Simulation summary

gaseous GeH2(CO), name: carbonyldihydridogermanium; ωB97M-V//ωB97X-D3(BJ); energy of the optimised cation relative to the vertically ionised molecule: -0.57 eV
near-interface Si dangling bond with three N back-bonds at Si₃N₄ on both polar faces of Al₀.₂₅Ga₀.₇₅N, 1.0 Å into the amorphous Si3N4 from interface 2, the N face, (000-1), of Al0.25Ga0.75N against Si3N4, total charge 0, reaction: among the atoms of Si• + HCl, a step that breaks N-Si and Si-H and forms N-H and Si-Cl; LC-ωPBE (remark: one path at one site in one model; a more direct path may be much lower; the dangling bond's spin starts on another atom; not checked against measurements); energy barrier from the initial state to the transition state: 1.03 eV
a-HfO₂ (6.7 OH/nm²), Hf atom (bonded to 4 Br, and to 2 O of the surface) of intact adsorbed HfBr4, coverage 0.84 per nm²; PBEsol ΔSCF on r2SCAN+rVV10 geometries (remark: its lab check passed, but had no case like this; one small patch, and a learned potential made the glass; less sure for a transition metal in a compound); Hf 4f7/2 core-level shift with respect to the substrate line: 0.98 eV
Si(100)-(2×1), with one Cl on each dimer atom, etch step (*Si)2(*SiCl)Si• + C2F6(g) → (*Si)2(*SiCl)SiF + CF3(CF2)(g) (the dangling bond taking F from C2F6), 1.18 nm² cell; transition-state theory on HSE06-D3(BJ)//r2SCAN+rVV10 with a ωB97M-V cluster correction (remark: r2SCAN+rVV10 missed its lab check on barriers; semilocal DFT tends to lower or remove radicals' barriers); log10 of the gas-surface reaction rate per open site in s⁻¹ at 1 Torr and 25 °C, gas phase as the initial state: -18.3; log10 of the gas-surface reaction rate per open site in s⁻¹ at 1 Torr and 250 °C, gas phase as the initial state: -9.4; log10 of the gas-surface reaction rate per open site in s⁻¹ at 1 Torr and 600 °C, gas phase as the initial state: -4.4; log10(k/s⁻¹) from the adsorbed state at 25 °C: -9.6; log10(k/s⁻¹) from the adsorbed state at 250 °C: 0.1
amorphous indium gallium zinc oxide with an atomic ratio of In:Ga:Zn = 2:3:1, O atom (neighbours Ga at 1.87 Å (which has 4 O), In at 2.15 Å (5 O), In at 2.18 Å (6 O); 2.6 Å from the defect) at an O vacancy (charge +2; the missing O was bonded to 1 In and 2 Ga; nearest metals Ga at 2.2 Å, In at 2.3 Å, Ga at 2.4 Å, Ga at 3.4 Å and Zn at 3.5 Å); r²SCAN (remark: such values missed their lab check; a learned potential made the glass); ¹⁷O NMR quadrupolar coupling parameter C_Q: 5.03 MHz; electric-field-gradient (EFG) asymmetry η: 0.78
SiH2Cl adsorbed on Rh(111); optB88-vdW//rev-vdW-DF2 (remark: the same calculation in rev-vdW-DF2 missed its lab check; some starts fell apart, so it may be short-lived); formation energy E_f with respect to gaseous SiH₄, HCl and H₂: -2.28 eV
gaseous CClBr2I, name: dibromochloroiodomethane; ωB97X-D3(BJ); stockholder (Hirshfeld) charge on C: -0.04 e; stockholder (Hirshfeld) charge on Cl: -0.01 e; partial charge per Br atom (Hirshfeld): 0.00 e; stockholder (Hirshfeld) charge on I: 0.04 e
dissociation of adsorbed CH₃CHCHC into adsorbed CH₂CHCHC and H on the Co/Si-terminated CoSi(100) surface; r2SCAN+rVV10//rev-vdW-DF2 (remark: not checked against measurements; the slab's lower magnetic state isn't used); surface reaction energy ΔE, each adsorbate in its own cell: 0.30 eV
HF adsorbed on bare rutile-phase TiO₂(110), coverage 0.87 per nm², reacted: split into F (on Ti) and H (on O), 1 F-H bond opened; r2SCAN+rVV10; shortest bond from adsorbate F to surface Ti: 1.78 Å; shortest bond from adsorbate H to surface O: 0.97 Å
w-Al₀.₇₅Sc₀.₂₅N:Y with Y at 8.33% of cation sites, stress-free, one quasi-random Al32Sc12Y4N48 cell, lowest unconstrained path found for polarization reversal in 48 formula units; HSE06 on r2SCAN+rVV10 geometries (remark: not checked against measurements); ferroelectric switching energy barrier: 60.0 meV per formula unit
wz-AlN with In on 8.33% of all cation sites, ordered into alternate cation layers along c, stress-free, Al44In4N48 cell, uniform polarization reversal through the layered hexagonal structure; LDA (remark: the same calculation in r2SCAN+rVV10 missed its lab check; real films switch at far lower fields); homogeneous-switching coercive field from the path's steepest slope, forward: 31.9 MV/cm; intrinsic coercive field from the maximum slope of the switching path, backward: 32.1 MV/cm
second transition state in the aqueous cleavage of the Si-O bond of Si(OH)3-OZr(OH)3 (a cluster model of a silicate of Zr) by F⁻, 3 further explicit waters, etchant at 1 mol/L, associative path; at this point: Si-O breaks; B3LYP-D4/C-PCM; interatomic distance r(Si-O) for the bond to the departing group: 2.255 Å; imaginary frequency magnitude: 182 cm⁻¹
gas-phase dissociation ZrCl(OEt)⁺ → ZrCl⁺ + OEt; ωB97M-V//ωB97X-D3(BJ) (remark: not checked against measurements; a structure keeps a stray imaginary mode); D(0 K): 5.37 eV
amorphous indium gallium zinc oxide with an atomic ratio of In:Ga:Zn = 3:1:1, O atom (bonded to 3 In and 1 Ga; 2.81 Å from the defect) at an O vacancy (charge 0; the missing O was bonded to 3 In and 1 Ga; nearest metals In at 2.1 Å, In at 2.1 Å, Ga at 2.2 Å, In at 2.4 Å and In at 2.6 Å); LAK on r2SCAN geometries (remark: such values missed their lab check; a learned potential made the glass; it may ionize in a larger cell; the sign means little, as η is near 1); ¹⁷O NMR quadrupolar coupling parameter C_Q: -3.19 MHz
Ru(0001) with one hcp-bound O atom per four top-layer Ru atoms (2×2 periodicity), Ru atom (bonded to 10 C) of intact adsorbed Ru(EtCp)2, coverage 0.99 per nm²; PBEsol ΔSCF on r2SCAN+rVV10 geometries (remark: its lab check passed, but had no case like this; less sure for a transition metal in a compound); binding energy of the Ru 3d5/2 photoemission line (zero at the Fermi level, calibrated using one measured line): 280.00 eV; Ru 3d5/2 core-level shift with respect to the substrate line: 0.01 eV
reaction MoCp(CO)2(NO)* → Mo(CO)2(NO)* + (Cp)* on Mo(111); harmonic transition-state theory on optB88-vdW//rev-vdW-DF2 (remark: the same calculation in rev-vdW-DF2 missed its lab check on barriers; it probably has a faster way to split); log10 k_fwd (s⁻¹) at 200 °C: 6.8; log10 k_fwd (s⁻¹) at 300 °C: 8.0; log10 k_fwd (s⁻¹) at 400 °C: 8.9; log10 of the backward rate constant in site⁻¹ s⁻¹ at 300 °C and unit coverages: 5.2; log10 of the reaction probability per incident gas molecule at 300 °C: 0.0
m-phase HfO₂ (P21/c) with a silicon content of 6.25% of all cations, clamped to the polar phase's (111) plane at +3% biaxial strain, in its own lowest orientation, one quasi-random Hf30Si2O64 cell; r2SCAN+rVV10; ECN(Si): 5.2; mean bond length at Si sites: 1.794 Å; ECN(Hf): 6.6; mean bond length at Hf sites: 2.121 Å; ECN(O): 3.2; mean bond length at O sites: 2.083 Å
polar Pca2₁ Hf₀.₅Zr₀.₅O₂ containing Y on 6.25% of cation sites together with compensating O-site vacancies on 1.56% of O sites, (111) film at -1% biaxial strain, one quasi-random Hf15Zr15Y2O63 cell; LDA (remark: not checked against measurements); theoretical E_gap (counting any defect levels): 3.33 eV
amorphous In-Ga oxide (In:Ga = 1:2), H atom (neighbours Ga at 1.79 Å (which has 3 O), Ga at 2.16 Å (4 O); nearest O at 2.32 and 2.51 Å; H at 0.910 Å) at an O vacancy holding two H (charge +1; as H2; the missing O was bonded to 4 Ga; nearest metals Ga at 1.9 Å, Ga at 2.2 Å, Ga at 2.3 Å, Ga at 2.3 Å and Ga at 3.3 Å); r²SCAN (remark: not checked against measurements; a learned potential made the glass; this form is never the stable one in HSE06); ¹H isotropic hyperfine parameter a: 118 MHz; ¹H hyperfine interaction along the principal axis of weakest coupling: 94.0 MHz; ¹H hyperfine coupling tensor principal component (intermediate in magnitude): 97.0 MHz; principal value of A(¹H) with the largest magnitude: 162 MHz
isolated neutral Kr–Cs atom pair, lowest electronic state found, spin-unrestricted; scalar-relativistic r2SCAN (remark: spin-contaminated, so the true ground state's may differ); number of excess majority-spin electrons at a distance of 1.5 Å: 1
gas-phase dissociation GeH2(C2H4)⁻ (rearranged) → GeH(C2H4)⁻ + H; ωB97M-V//ωB97X-D3(BJ) (remark: not checked against measurements); D(0 K): 1.73 eV
gas-phase electron-impact dissociative ionization e + AsCl₂(NCO) → AsCl(NCO)⁺ + Cl + 2e; PBE0-D3(BJ)//ωB97X-D3(BJ) (remark: not checked against measurements); thermochemical onset at 0 K: 11.55 eV
the aqueous cleavage of the Ge-O bond of Ge(OH)3-OGe(OH)3 (a cluster model of GeO2) by HF2⁻, 3 further explicit waters, etchant at 1 mol/L, associative path; LC-ωPBE-D3(BJ)/SMD//B3LYP-D4 (remark: this method missed its lab check); Gibbs free energy of the reactant complex relative to the separated reactants at 25 °C: 2.9 kJ mol⁻¹; G(TS1) − G(separated reactants) for Ge–F formation at 25 °C: 21.5 kJ mol⁻¹; G_rel of the 1st intermediate (adduct, T = 25 °C, referenced to separated reactants): 15.6 kJ mol⁻¹; Gibbs free energy change from the isolated reactants to the second transition state (hydrogen transfer) at 25 °C: 18.9 kJ mol⁻¹; ΔG(IM2) relative to isolated reactants (adduct, T = 25 °C): 20.0 kJ mol⁻¹; Gibbs free energy of TS3 (Ge-O bond cleavage) relative to the separated reactants at 25 °C: 27.3 kJ mol⁻¹
an O vacancy with added H near the interface of amorphous HfO2 on amorphous InGaZn4O7, 1.8 Å into the amorphous InGaZn4O7 from interface 1; HSE (remark: one site in one model; a lower structure may be missing; the passivant doesn't stay bonded at the defect; not checked against measurements); reaction energy for defect passivation using H₂ molecules as source or sink of atoms, Fermi level at the middle of the amorphous InGaZn₄O₇ band gap (exothermic negative): -1.68 eV